compound; symmetry; theory; total magnetic moment per atom [μB per atom]
LuCsS2; P63/mmc, no. 194; r2SCAN+rVV10; 0.00
Ru2USi2; I4/mmm, no. 139; DFT-r2SCAN; 0.47